Calculated properties

We ran HSE06 + SOC on holes in the valence band of stannum indium sulfide (space group R3m, no. 160) and found that its thermopower at 600 K for a doping level of 1e+18 cm⁻³ is 799 uV/K, its thermopower at 600 K for a doping level of 1e+19 cm⁻³ is 600 uV/K, its thermopower at 600 K for a doping level of 1e+20 cm⁻³ is 402 uV/K and its thermopower at 600 K for a doping level of 1e+21 cm⁻³ is 205 uV/K.
When holes in the valence band of stannite Cu2HgSe4Sn (space group I-42m, no. 121) is calculated with r2SCAN + SOC (remark: The undoped crystal's own electrons and holes change the coefficient by 10 μV/K or more up to 10¹⁹ per cm³ at 300 K, up to 10²⁰ at 600 K and up to 10²⁰ at 900 K, and the second set's often at heavier doping and lower temperature too. Those values, of which some even have their sign reversed, hang on the gap, and on giving electrons and holes the same relaxation time. r2SCAN can close a real gap), the thermopower at 600 K for a doping level of 1e+18 cm⁻³ is -70 uV/K, the thermopower at 600 K for a doping level of 1e+19 cm⁻³ is -32 uV/K, the thermopower at 600 K for a doping level of 1e+20 cm⁻³ is 187 uV/K and the thermopower at 600 K for a doping level of 1e+21 cm⁻³ is 110 uV/K.
When holes in the valence band of CaLa2N6Ta2 (space group I4/mmm, no. 139) is calculated with r2SCAN + SOC (remark: The undoped crystal's own electrons and holes change the coefficient by 10 μV/K or more up to 10¹⁸ per cm³ at 300 K, up to 10¹⁹ at 600 K and up to 10²⁰ at 900 K, and the second set's often at heavier doping and lower temperature too. Those values, of which some even have their sign reversed, hang on the gap, and on giving electrons and holes the same relaxation time. r2SCAN usually makes a gap too narrow. HSE06 gives these bands a gap of 0.78 eV), the thermopower at 600 K for a doping level of 1e+18 cm⁻³ is -156 uV/K, the thermopower at 600 K for a doping level of 1e+19 cm⁻³ is 148 uV/K, the thermopower at 600 K for a doping level of 1e+20 cm⁻³ is 193 uV/K and the thermopower at 600 K for a doping level of 1e+21 cm⁻³ is 66 uV/K.
When holes in the valence band of GaPPt5 (space group P4/mmm, no. 123) is calculated with HSE06 + SOC, the thermopower at 600 K for a doping level of 1e+18 cm⁻³ is 2 uV/K, the thermopower at 600 K for a doping level of 1e+19 cm⁻³ is 2 uV/K, the thermopower at 600 K for a doping level of 1e+20 cm⁻³ is 3 uV/K and the thermopower at 600 K for a doping level of 1e+21 cm⁻³ is 9 uV/K.